spinel MgSc₂S₄ by the study of doping limits (r2SCAN, against HSE06's band edges) => n-type doping limit below the conduction-band bottom -0.24 eV, p-type doping limit above the valence-band top 0.41 eV, lower doping limit -0.24 eV
Cu₂B₂SeS₃ in C2 by the study of doping limits (r2SCAN, against HSE06's band edges) => n-type doping limit below the conduction-band bottom 1.68 eV, p-type doping limit above the valence-band top -0.70 eV
SrAl₂Sb₂O₇ in R32 by the study of doping limits (r2SCAN, against HSE06's band edges) => n-type doping limit below the conduction-band bottom 0.66 eV
wurtzite-stannite Cu₂ZnGeS₄ by the study of doping limits (r2SCAN+rVV10, against HSE06's band edges) => n-type doping limit below the conduction-band bottom 0.96 eV, p-type doping limit above the valence-band top 0.17 eV
BaSrLa₄O₈ in Pmc2₁ by the study of doping limits (r2SCAN, against HSE06's band edges) => n-type doping limit below the conduction-band bottom 0.39 eV, p-type doping limit above the valence-band top 1.39 eV
ZnIn2SnSb4 in I-42m by the study of doping limits (r2SCAN, against HSE06's band edges) => n-type doping limit below the conduction-band bottom -0.16 eV, p-type doping limit above the valence-band top -0.12 eV
Zr3GeO8 in I-42m by the study of doping limits (r2SCAN, against HSE06's band edges) => n-type doping limit below the conduction-band bottom 1.30 eV, p-type doping limit above the valence-band top 1.55 eV
Cu₂MgSnS₄ in I4̄ by the study of doping limits (r2SCAN, against HSE06's band edges) => n-type doping limit below the conduction-band bottom 0.57 eV, p-type doping limit above the valence-band top 0.31 eV, lower doping limit 0.31 eV
Cu2CdGeSeS3 in Cm by the study of doping limits (r2SCAN, against HSE06's band edges) => n-type doping limit below the conduction-band bottom 0.467 eV, p-type doping limit above the valence-band top 0.24 eV
Mg₂HgS₃ in Cc by the study of doping limits (r2SCAN+rVV10, against HSE06's band edges) => n-type doping limit below the conduction-band bottom 0.11 eV, p-type doping limit above the valence-band top 0.49 eV
SrSnN₂ in Pna2₁ by the study of doping limits (r2SCAN, against HSE06's band edges) => n-type doping limit below the conduction-band bottom -0.56 eV, p-type doping limit above the valence-band top 0.94 eV, lower doping limit -0.56 eV
brannerite-type ZnV₂O₆ by the study of doping limits (r2SCAN, against HSE06's band edges) => n-type doping limit below the conduction-band bottom 0.68 eV, p-type doping limit above the valence-band top 1.74 eV
beta-CsBiS2 in P21/c by the study of doping limits (r2SCAN+rVV10, against HSE06's band edges) => n-type doping limit below the conduction-band bottom 0.49 eV
MgCuAs in Pnma by the study of doping limits (r2SCAN, against HSE06's band edges) => n-type doping limit below the conduction-band bottom 0.522 eV, p-type doping limit above the valence-band top -0.98 eV
CuCdGaTe₃ in Cm by the study of doping limits (r2SCAN, against HSE06's band edges) => n-type doping limit below the conduction-band bottom 0.22 eV, p-type doping limit above the valence-band top -0.15 eV
SrTiO₃ in R3c by the study of doping limits (r2SCAN, against HSE06's band edges) => n-type doping limit below the conduction-band bottom -1.09 eV, p-type doping limit above the valence-band top 1.14 eV
ZnMoO4 in P2/c by the study of doping limits (r2SCAN, against HSE06's band edges) => n-type doping limit below the conduction-band bottom -0.15 eV, p-type doping limit above the valence-band top 1.73 eV, lower doping limit -0.15 eV
zinc-blende ZnS in F-43m by the study of doping limits (r2SCAN, against HSE06's band edges) => n-type doping limit below the conduction-band bottom 0.12 eV, p-type doping limit above the valence-band top -0.36 eV, higher doping limit 0.12 eV
MgZnSi₂P₄ in I4̄ by the study of doping limits (r2SCAN, against HSE06's band edges) => n-type doping limit below the conduction-band bottom -0.16 eV, p-type doping limit above the valence-band top 0.51 eV
CuPt-ordered Ga₂AsP by the study of doping limits (r2SCAN, against HSE06's band edges) => n-type doping limit below the conduction-band bottom 0.01 eV, p-type doping limit above the valence-band top -0.80 eV, lower doping limit -0.80 eV
Hg3BeTe4 in P-43m by the study of doping limits (r2SCAN+rVV10, against HSE06's band edges) => n-type doping limit below the conduction-band bottom 0.11 eV, p-type doping limit above the valence-band top -0.44 eV, lower doping limit -0.44 eV
GeTa₂O₆ in Pnma by the study of doping limits (r2SCAN, against HSE06's band edges) => n-type doping limit below the conduction-band bottom 1.44 eV
Cu₃TaTe₂S₂ in Cmm2 by the study of doping limits (r2SCAN, against HSE06's band edges) => n-type doping limit below the conduction-band bottom 0.53 eV, p-type doping limit above the valence-band top -0.20 eV, higher doping limit 0.53 eV
GeSi7 in P-43m by the study of doping limits (r2SCAN, against HSE06's band edges) => n-type doping limit below the conduction-band bottom -1.45 eV, p-type doping limit above the valence-band top -1.45 eV
HgCd₃Se₄ in P4̄3m by the study of doping limits (r2SCAN+rVV10, against HSE06's band edges) => n-type doping limit below the conduction-band bottom -0.57 eV, p-type doping limit above the valence-band top -0.09 eV, lower doping limit -0.57 eV
stannite Ag₂ZnSiSe₄ by the study of doping limits (r2SCAN+rVV10, against HSE06's band edges) => n-type doping limit below the conduction-band bottom 0.74 eV, p-type doping limit above the valence-band top -0.10 eV
Zn₄Se₃S in R3m by the study of doping limits (r2SCAN, against HSE06's band edges) => n-type doping limit below the conduction-band bottom -0.095 eV, p-type doping limit above the valence-band top -0.52 eV
GeW2O8 in P2/c by the study of doping limits (r2SCAN, against HSE06's band edges) => n-type doping limit below the conduction-band bottom 0.06 eV, p-type doping limit above the valence-band top 2.13 eV
GeSb₂Se₄ in R3m by the study of doping limits (r2SCAN+rVV10, against HSE06's band edges) => n-type doping limit below the conduction-band bottom 0.47 eV, p-type doping limit above the valence-band top 0.07 eV
RbAuSnSe₃ in P4cc by the study of doping limits (r2SCAN+rVV10, against HSE06's band edges) => n-type doping limit below the conduction-band bottom 0.40 eV, p-type doping limit above the valence-band top 0.45 eV
Ga₄GeSb₂Se in I4̄2m by the study of doping limits (r2SCAN+rVV10, against HSE06's band edges) => n-type doping limit below the conduction-band bottom 0.40 eV, p-type doping limit above the valence-band top 0.08 eV, lower doping limit 0.08 eV
Li₃InO₃ in P3̄1c by the study of doping limits (r2SCAN, against HSE06's band edges) => n-type doping limit below the conduction-band bottom 0.85 eV, p-type doping limit above the valence-band top 2.16 eV, lower doping limit 0.85 eV